DFT results

Compound; Space group; Functional; Bulk modulus [GPa]
RbTlSe (rubidium thallium selenide); R3m; PBEsol; 16